Si(100)-(2×1), with one Cl on each dimer atom, surface Si atom (bonded to Cl and 3 Si; 1.9 Å below the adsorbate-free surface's top heavy atom; one of 2 alike) beside reacted GaEt3 (split into C4H10ClGa (with Cl from the slab, with no bond to the surface) and C2H5 (on Si)), coverage 0.85 per nm²
functional: PBEsol ΔSCF on r²SCAN+rVV10 geometries
remark: its lab check passed, but had no case like this; other products may be lower
core-level Si 2p3/2 binding energy (from the vacuum level of the adsorbate-free surface, calibrated to one measured line): 105.79 eV
core-level Si 2p3/2 binding-energy shift (relative to the substrate's own line): 0.78 eV

bixbyite In2O3 (Ia-3), Ca on In's site, charge +1, spin 1, on the In site with 6 O at a mean 2.18 Å, about Ci symmetry, nucleus: In with 6 O at 2.11 to 2.24 Å, 2.23 Å from the atom with the most spin, mean of 2 alike
functional: DD-PBE0 on HSE06 geometries
remark: a lower, rearranged state exists; the isotropic part lacks core polarization
isotropic ¹¹⁵In hyperfine coupling a: -34.1 MHz
axial ¹¹⁵In hyperfine coupling b (A∥ = a + 2b): -1.34 MHz

freestanding (011)-oriented monoclinic HfO<sub>2</sub> (P21/c) thin film with a thickness of 8 cation layers, with 1 × (O added as a peroxide) on each face per 37 Å² cell
functional: one-shot HSE06 on r²SCAN+rVV10 orbitals and geometries
remark: this method missed its lab check; the k-mesh can miss a band edge
ionisation energy (from the bulk band edge, mean of both faces): 8.42 eV

gas-phase reaction IrF5 → IrF4 + F
functional: ωB97M-V//PBE0-D3(BJ) in PySCF
remark: not checked against measurements
reaction enthalpy at 298 K: 170.8 kJ/mol

ZrO<sub>2</sub> with the monoclinic P21/c structure, Mn acceptors on 9.38% of the cation sublattice, O-site vacancies (4.69%) providing charge compensation, stress-free, one quasi-random Zr29Mn3O61 cell
functional: r²SCAN+rVV10
mean Bader charge of Mn: 1.52 e
mean Bader charge of Zr: 2.67 e
mean Bader charge of O: -1.34 e

4H-SiC (P63mc) with As on 1.56% of the Si sites (7.6×10²⁰ cm⁻³), periodic array of neutral dopants, site beside 4 C (quasi-cubic), at the undoped r2SCAN lattice, site symmetry 3m, no spin-orbit coupling
functional: HSE06 on r²SCAN geometries
remark: this method missed its lab check; another form is close in energy, and other methods may prefer it
optical effective mass along c (undoped host with as many electrons in rigid bands): 0.559 m_e
optical effective mass perpendicular to c (undoped host with as many electrons in rigid bands): 0.364 m_e

beryllium-substituted zincblende AlN with a cation-site dopant fraction of 6.25% balanced by vacancies at 2.08% of the nitrogen positions, stress-free, one quasi-random Al45Be3N47 cell
functional: r²SCAN+rVV10
mean Bader charge of Al: 2.49 e
mean Bader charge of Be: 1.72 e
mean Bader charge of N: -2.49 e

WC (P-6m2), H trapped at a vacancy of C, H next to 6 W and 8 C
functional: DFT-r2SCAN
remark: rough, from a coarse k-mesh
relaxation volume: 0.1 Å³

bare wurtzite ZnO(10-10), ordered monolayer of the thiol C18H38S (R-SH → RS* + H*, R = octadecyl, H* on a surface anion), 2.98 molecules per nm², 1 per cell
functional: rev-vdW-DF2
remark: this kind of calculation missed its lab check
monolayer thickness (from the uncoated surface's top atom to the molecules', not counting H): 13.5 Å

rutile TiO<sub>2</sub> with 2 B_Ti and 1 V_O per 16-f.u. cell, lowest arrangement found, stress-free, space group P1
functional: DD-PBE0 on r²SCAN+rVV10 geometries
remark: not checked against measurements
theoretical band gap: 3.5 eV

interstitial hydrogen in amorphous InGaZnO<sub>4</sub> quenched at 270 K/ps, 168-atom sample no. 5
functional: r²SCAN + transition-state theory
remark: a learned potential made the glass; the activation energy is too high, to judge by measurements
log10 of the defect's diffusivity in cm²/s (at 100 °C, Fermi level at the conduction band minimum, with trapping at charge -1): -15.1
log10 of the defect's diffusivity in cm²/s (at 200 °C, Fermi level at the conduction band minimum, with trapping at charge -1): -12.3
log10 of the defect's diffusivity in cm²/s (at 300 °C, Fermi level at the conduction band minimum, with trapping at charge -1): -10.5
log10 of the defect's diffusivity in cm²/s (at 400 °C, Fermi level at the conduction band minimum, with trapping at charge -1): -9.3

free-standing rutile (P42/mnm) TiO<sub>2</sub>(110) slab with 4 cation layers, 2×1 cell, with 2 HF taken up on each face per 38 Å² cell
functional: r²SCAN+rVV10
remark: not checked against measurements; these methods wrongly put other TiO2 phases below rutile
energy relative to the bulk rutile (P42/mnm) phase and free HF at 0 K: -104.2 meV per cation

HCl adsorption on fluorinated β-Ga<sub>2</sub>O<sub>3</sub>(010) (2.9 F_t and 8.7 F_br per nm²), coverage 0.73 per nm², intact
functional: r²SCAN+rVV10
remark: not checked against measurements; partly dissociated, with a bond stretched by over 18%; the surface is metastable, as it has a lower form
adsorption energy (negative if bound): -1.05 eV

pristine Mo(110), ordered monolayer of the carboxylic acid C11H5F17O2 (R-COOH → RCOO* + ½ H2, R = 1H,1H,2H,2H-perfluorodecyl), 3.58 molecules per nm², 1 per cell
functional: rev-vdW-DF2
remark: not checked against measurements; a carboxylate has bent over, and binds through its carbon too
reaction energy per molecule (from the uncoated surface and the gas, negative if favourable): -2.93 eV
reaction energy per area (from the uncoated surface and the gas, negative if favourable): -10.5 eV/nm²

gaseous Hf(CH3O)(MeCp)2(CH3), 10 Pa in 100 Pa of N2
functional: unimolecular rate theory on ωB97M-V//PBE0-D3(BJ)
remark: this method missed its lab check on main-group rates
log10 of the total one-step unimolecular decomposition rate in s⁻¹ (100 °C): -11.5
log10 of the total one-step unimolecular decomposition rate in s⁻¹ (200 °C): -6.5
log10 of the total one-step unimolecular decomposition rate in s⁻¹ (300 °C): -3.2
log10 of the total one-step unimolecular decomposition rate in s⁻¹ (400 °C): -0.9
temperature at which the total one-step unimolecular decomposition rate reaches 0.01 s⁻¹: 350 °C

amorphous multicomponent oxide with In, Ga and Zn cations in a mole ratio of 2:1:2, O atom (bonded to 2 In and 2 Zn; 2.51 Å from the defect) at an O vacancy (charge +2; the missing O was bonded to 1 In, 1 Ga and 1 Zn; nearest metals Zn at 2.3 Å, Ga at 2.7 Å, In at 3.0 Å, In at 3.1 Å and Ga at 3.4 Å)
functional: DFT-r2SCAN
remark: not checked against measurements; a learned potential made the glass; without the cell's charged background, about 0.2 eV higher per unit of positive charge; with the core hole its sign may differ
initial-state O 1s binding-energy shift (relative to its element's mean in the defect-free film): 0.01 eV
initial-state O 1s binding-energy shift (relative to the same atom without the defect): 0.04 eV